First-principles data

DFT (r2SCAN) gives C substituting for O in Mg2VO4 (space group Fd-3m) (1 in 16) an average DOS within approximately ±0.4 eV of the Fermi level of 0.201 states/eV per atom, a spin polarization near the Fermi level of 65.46 %, a net spin magnetisation per cell of 2 Bohr magnetons and a largest local spin magnetic moment μ_spin of 0.799 Bohr magnetons.
DFT (r2SCAN) gives Ni9PdFe2 (space group P4/mmm, No. 123) an average DOS within approximately ±0.4 eV of the Fermi level of 0.777 states/eV per atom, a spin polarization near the Fermi level of -63.19 % and a largest local spin magnetic moment μ_spin of 3.173 Bohr magnetons.
BEEF-vdW predicts that CuYbSb (space group Cmc21, No. 36) has an average DOS within approximately ±0.4 eV of the Fermi level of 0.080 states/eV per atom.
MS0 gives a Rh substitutional on Ti in Au2Ti (space group I4/mmm, No. 139) (1 in 9) an average DOS within approximately ±0.4 eV of the Fermi level of 0.523 states/eV per atom, a spin polarization near the Fermi level of 22.65 % and a largest local spin magnetic moment μ_spin of 0.820 Bohr magnetons.